compound  space group  system  functional  remark  result
(100)-oriented intermetallic FeRh2Sn surface  I4/mmm  8.2 Å film  r2SCAN meta-GGA  -  net magnetic moment μ 1.06 Bohr magnetons per atom
(001)-oriented rock salt YSb surface  -  9.2 Å film  DFT (PBEsol)  -  vacuum work function 3.99 eV
Hg2Cd2SSe3  P3m1  neutral vacancy on the Se sublattice (V_Se) (site 2 of 3), 32-atom cell, from the pure elements  DFT (PBEsol)  -  E_form 1.91 eV
gallium nitride GaN  -  (110) thin film, about 8 Å thick, with Sc for the outermost Ga  r2SCAN meta-GGA  -  electron affinity 2.17 eV
Sr6SiSn2  P-62m  -  DFT-LDA  doubtful: it includes the strain energy of another functional's geometry  E_f -0.63 eV per atom
intermetallic Th3Pt4  R-3  -  DFT (PBEsol)  -  elastic constant C33 197.5 GPa; elastic constant C44 35.12 GPa; ν (Hill average) 0.405
intermetallic Be7FeCu8  I4/mmm  close pair  r2SCAN meta-GGA  doubtful  E_int of the pair (< 0 for attraction) -0.296 eV
(001)-oriented intermetallic Sc6Ag5Sn surface  Immm  21.7 Å film  HSE06 hybrid DFT  -  DOS near E_F (about ±0.2 eV) 0.619 states/eV per atom
NbTlOBr4  C2  -  HSEsol  -  theoretical E_g^dir 2.080 eV; direction-averaged hole mass m_h (harmonic mean) 0.556 m_0
Sc10TaGe5  Amm2  far pair  HISS  -  DOS near E_F (about ±0.4 eV) 0.497 states/eV per atom
cesium potassium bromide CsK2Br3  P-3m1  -  DFT-LDA  -  cell volume per atom 35.1 A^3/atom
(110)-oriented Bi2OSF2 surface  Pmc21  6.9 Å film  DFT-LDA  doubtful: it includes the strain energy of another functional's geometry  specific surface energy 0.47 J/m2
magnesium tin zinc oxide MgSnZn2O4  Cm  (010) facet, 6.7 Å film  SG4  -  IP 4.53 eV
Pt6Ba2GeAs  R-3m  -  DFT (PBEsol)  -  bulk elastic modulus 121 GPa
chromium titanium tungsten nitride Cr2TiW2N5  P3m1  -  r2SCAN meta-GGA  -  DOS near E_F (about ±0.4 eV) 0.629 states/eV per atom
intermetallic Ca2RhAu3Ga4  P-4m2  neutral Rh-on-Au antisite defect (Rh_Au) (4-fold site), 30-atom cell, from the pure elements  DFT (PBEsol)  -  E_form -0.63 eV
Be2Zn5S4Se3  R3m  I substituting for Se (site 1 of 3), 1 in 9  DFT (PBEsol)  -  theoretical widest gap in the density of states around E_F 1.583 eV; theoretical E_gap (HOMO-LUMO) 0.000 eV
intermetallic SrPdIn2Ga2  Cmc21  -  PET-OMat-S (machine-learned potential)  -  cell volume per atom 23.1 A^3/atom
Cs2Sb2Al2O7  P-3m1  K-for-Cs substitution (K_Cs), 1 in 6  HSE06 hybrid DFT  doubtful: it includes the strain energy of another functional's geometry  ΔE_sub -0.02 eV
magnesium tin selenide Mg3SnSe4  I-42m  -  DFT (PBEsol)  -  theoretical E_g^dir 1.714 eV
beryllium cadmium tin phosphide BeCdSn2P4  I-4  -  DFT (PBEsol)  -  elastic constant C33 109.8 GPa; elastic constant C44 50.37 GPa; ν (Hill average) 0.271; v_L (polycrystal) 5.213 km s⁻¹; transverse sound velocity v_t of the polycrystalline aggregate 2.922 km s⁻¹; θ_D from the mean sound velocity 344.7 K
intermetallic TiNbAl2  P4/mmm  neutral vacancy on the Nb sublattice (V_Nb), 32-atom cell  TPSS  -  DOS near E_F (about ±0.4 eV) 0.646 states/eV per atom
Sc4SeS3Te2  Cm  -  DFT-LDA  doubtful: the gap is so narrow that the bands may be inverted  direction-averaged hole mass m_h (harmonic mean) 0.426 m_0
SrPdIn  Pnma  (001) surface, 4.2 Å film  DFT (PBEsol)  -  specific surface energy 0.81 J/m2